compound & case & method & remark & overall reaction energy per atom removed [eV] \\
\hline
NiCl$_2$(10-14) with one added NiCl$_2$ unit & reaction Ni* + 2 Cl* + 2 CO(g) → NiCl2(CO)2(g) at the added Ni atom (originally bonded to 4 Cl), cell area 1.44 nm² & HSE06-D3(BJ)//r2SCAN+rVV10 & not checked against measurements & 0.03 \\
β-ZrF$_4$(100) with one extra ZrF$_4$ unit & reaction Zr* + 4 F* + SiCl4(g) → ZrF3Cl(g) + SiFCl3(g) at the added Zr atom (originally bonded to 6 F), cell area 1.54 nm² & HSE06-D3(BJ)//r2SCAN+rVV10 & r2SCAN+rVV10 missed its lab check on which materials etch & 1.35 \\